DFT results

Within harmonic transition-state theory on r2SCAN+rVV10//rev-vdW-DF2, the step in which adsorbed CH2C(C)C(C)CH2O and adsorbed O react to give adsorbed CH2C(C)C(C)CHO and adsorbed OH on Ru(0001) (remark: the same calculation in rev-vdW-DF2 missed its lab check on barriers) is found to have a log₁₀(k1/s⁻¹), forward step, per site with θ = 1 for each adsorbed reactant, T = 200 °C of -6.6, a log₁₀(k1/s⁻¹), forward step, per site with θ = 1 for each adsorbed reactant, T = 300 °C of -3.1, a log₁₀(k1/s⁻¹), forward step, per site with θ = 1 for each adsorbed reactant, T = 400 °C of -0.6 and a log10 of the reverse reaction rate per site in s⁻¹ at unit coverages and 300 °C of -0.3.

Within harmonic transition-state theory on RPBE//rev-vdW-DF2, the reaction of adsorbed cyclo[CCHCHCHCH] with adsorbed O to adsorbed cyclo[CCCHCHCH] and OH on Mo(110) is found to have a log₁₀(k1/s⁻¹), forward step, per site with θ = 1 for each adsorbed reactant, T = 200 °C of 1.0, a log₁₀(k1/s⁻¹), forward step, per site with θ = 1 for each adsorbed reactant, T = 300 °C of 3.2, a log₁₀(k1/s⁻¹), forward step, per site with θ = 1 for each adsorbed reactant, T = 400 °C of 4.6 and a log10 of the reverse reaction rate per site in s⁻¹ at unit coverages and 300 °C of 8.4.